{"formula": "trigonal GaIn₃SSe₃", "sg": "P3m1", "case": "(0001)-plane biaxial strain: +1.2%", "xc": "PBE+D3(BJ)", "cell volume per atom [Å^3/atom]": 27.7}
{"formula": "monoclinic GeIn₂O₇Si", "sg": "Cm", "case": "(001)-plane biaxial strain: -3%", "xc": "PBEsol", "cell volume per atom [Å^3/atom]": 12.1}